First-principles data

Within r²SCAN, Pb3O4 (space group Pbam) (-1.5% biaxial strain in the (100) plane) is found to have a strain energy per atom of 3.923 meV atom⁻¹ and a mean in-plane stress σ_∥ (positive = tensile) of -2.542 GPa. Within PET-OMAD-S (machine-learned potential), HfSb2 (space group P4/nmm) (shear strain of +2.25% between the [110] and [001] directions) is found to have a strain energy per atom of 1.671 meV atom⁻¹ and a stress in shear of 1.005 GPa. TaNO (space group I41md) (-1.5% biaxial strain in the (001) plane) was studied in r²SCAN, where its strain energy per atom equals 7.124 meV atom⁻¹ and its mean in-plane stress σ_∥ (positive = tensile) equals -5.545 GPa. Within MEAM (force field), α-Ti ([1-100] axis strained uniaxially by -0.8%) is found to have a strain energy per atom of 0.434 meV atom⁻¹ and an axial stress under uniaxial loading (tensile positive) of -0.987 GPa. Within r²SCAN, BeHg2ZnTe4 (space group R3m) (ε_biax = +2.4% in the (10-10) plane) is found to have a strain energy per atom of 8.548 meV atom⁻¹ and a mean in-plane stress σ_∥ (positive = tensile) of 1.847 GPa. Within GGA-PBEsol, ordered Ga0.4Al0.6As (space group Cm) (uniaxial strain ∥ [100]: -2.4%, transverse dimensions constant) is found to have a strain energy per atom of 5.876 meV atom⁻¹ and an axial stress under uniaxial loading (tensile positive) of -3.490 GPa. CdCN2 (space group R-3m) (uniaxial strain ∥ [11-20]: +1.5%, transverse dimensions constant) was studied in BLYP, where its strain energy per atom equals 0.925 meV atom⁻¹ and its axial stress under uniaxial loading (tensile positive) equals 1.451 GPa. Within SevenNet-0 (machine-learned potential), LiBiS2 (space group R-3m) (ε_biax = +1.5% in the (0001) plane) is found to have a strain energy per atom of 2.598 meV atom⁻¹ and a mean in-plane stress σ_∥ (positive = tensile) of 1.267 GPa. Cs2MoO2S2 (space group C2/c) (ε_biax = -3.6% in the (001) plane) was studied in r²SCAN, where its strain energy per atom equals 8.395 meV atom⁻¹ and its mean in-plane stress σ_∥ (positive = tensile) equals -1.345 GPa. Within r2SCAN+rVV10+SOC, La4Ti3O12 (space group R-3) (ε_biax = +1.2% in the (11-20) plane) is found to have a strain energy per atom of 3.270 meV atom⁻¹ and a mean in-plane stress σ_∥ (positive = tensile) of 3.503 GPa. AlBAs2 (space group P-4m2) (ε_biax = +1% in the (001) plane) was studied in AM05, where its strain energy per atom equals 1.836 meV atom⁻¹ and its mean in-plane stress σ_∥ (positive = tensile) equals 1.601 GPa. Within GFN1-xTB (tight binding), Ga2Al3P3As2 (space group R3m) (-0.5% biaxial strain in the (0001) plane) is found to have a strain energy per atom of 0.489 meV atom⁻¹ and a mean in-plane stress σ_∥ (positive = tensile) of -0.723 GPa. Within MACE-MPA-0 (machine-learned potential), Ca5VO6 (space group C2/m) ([010] axis strained uniaxially by +2%) (remark: not the ground state) is found to have a strain energy per atom of 2.986 meV atom⁻¹ and an axial stress under uniaxial loading (tensile positive) of 3.544 GPa. wurtzite GaP (biaxially strained by +1.5% in the (10-10) plane, cell otherwise fixed) was studied in optB88-vdW, where its strain energy per atom equals 5.139 meV atom⁻¹ and its mean in-plane stress σ_∥ (positive = tensile) equals 2.712 GPa. Within GGA-PBEsol, CaAl2Te4 (space group P4/nbm) (ε_biax = +0.5% in the (001) plane) is found to have a strain energy per atom of 0.280 meV atom⁻¹ and a mean in-plane stress σ_∥ (positive = tensile) of 0.294 GPa. ThSi2-type YSi2 (space group I41/amd) (-3% uniaxial strain along [100]) was studied in GGA-PBEsol (remark: doubtful), where its strain energy per atom equals 3.169 meV atom⁻¹. Within LDA, CuAgB2S2Se2 (space group C2) (+0.8% biaxial strain in the (010) plane) is found to have a strain energy per atom of 0.797 meV atom⁻¹ and a mean in-plane stress σ_∥ (positive = tensile) of 1.001 GPa. Within MACE-MPA-0 (machine-learned potential), SrCaZrPbO6 (space group R3) (+0.8% uniaxial strain along [1-100]) is found to have a strain energy per atom of 0.450 meV atom⁻¹ and an axial stress under uniaxial loading (tensile positive) of 1.237 GPa. ε-FeSi (space group P213) (+2% biaxial strain in the (001) plane) was studied in GGA-PBEsol, where its strain energy per atom equals 11.52 meV atom⁻¹ and its mean in-plane stress σ_∥ (positive = tensile) equals 8.435 GPa. rock-salt SnTe (space group Fm-3m) (+3% uniaxial strain along [110], other dimensions held) was studied in BEEF-vdW, where its strain energy per atom equals 6.190 meV atom⁻¹ and its axial stress under uniaxial loading (tensile positive) equals 1.888 GPa. Mg2ZnO3 (space group Immm) (+3.6% shear strain between [010] and [100]) was studied in LDA, where its strain energy per atom equals 4.818 meV atom⁻¹ and its stress in shear equals 4.709 GPa. ordered Mg0.75Zn0.25O (space group P4/mmm) ([100] axis strained uniaxially by -1.5%) was studied in TM, where its strain energy per atom equals 2.127 meV atom⁻¹ and its axial stress under uniaxial loading (tensile positive) equals -4.429 GPa. Within PET-OMAD-S (machine-learned potential), PdNiGe (space group P4/nmm) (ε_biax = -1.5% in the (110) plane) is found to have a strain energy per atom of 6.094 meV atom⁻¹ and a mean in-plane stress σ_∥ (positive = tensile) of -4.955 GPa. B1 KF (ε_biax = -0.8% in the (111) plane) was studied in PBEsol+D3(BJ), where its strain energy per atom equals 0.428 meV atom⁻¹ and its mean in-plane stress σ_∥ (positive = tensile) equals -0.394 GPa. Within r²SCAN, ordered Mg0.5Cd0.25Hg0.25Te (space group P3m1) (ε_biax = +1% in the (0001) plane) is found to have a strain energy per atom of 1.500 meV atom⁻¹ and a mean in-plane stress σ_∥ (positive = tensile) of 0.688 GPa. Within SevenNet-0 (machine-learned potential), Mg2Zn2SSe3 (space group P3m1) (+2% uniaxial strain along [11-20], other dimensions held) is found to have a strain energy per atom of 2.306 meV atom⁻¹ and an axial stress under uniaxial loading (tensile positive) of 1.491 GPa. Within PET-OMAD-S (machine-learned potential), AlB4N3P2 (space group R3m) (biaxially strained by -3% in the (0001) plane, cell otherwise fixed) is found to have a strain energy per atom of 28.06 meV atom⁻¹ and a mean in-plane stress σ_∥ (positive = tensile) of -17.59 GPa. ordered Ta5Mo0.5W0.5 (space group C2/m) (ε_biax = +1.5% in the (001) plane) was studied in PET-MAD-S 1.6 (machine-learned potential), where its strain energy per atom equals 4.964 meV atom⁻¹ and its mean in-plane stress σ_∥ (positive = tensile) equals 2.997 GPa. Within mBEEF, ordered Mg0.5Zn0.5Se (space group P-4m2) (ε_biax = +2.25% in the (001) plane) is found to have a strain energy per atom of 6.638 meV atom⁻¹ and a mean in-plane stress σ_∥ (positive = tensile) of 1.867 GPa. KTlI2 (space group R3m) ([11-20] axis strained uniaxially by +1.5%) was studied in WC, where its strain energy per atom equals 0.240 meV atom⁻¹ and its axial stress under uniaxial loading (tensile positive) equals 0.120 GPa. Cu2Ga2STe3 (space group C2) (+2% biaxial strain in the (001) plane) was studied in r2SCAN+SOC, where its strain energy per atom equals 5.964 meV atom⁻¹ and its mean in-plane stress σ_∥ (positive = tensile) equals 1.879 GPa. Within HSE06, In4NAs3 (space group Amm2) (-0.75% biaxial strain in the (001) plane) is found to have a strain energy per atom of 0.763 meV atom⁻¹ and a mean in-plane stress σ_∥ (positive = tensile) of -0.617 GPa.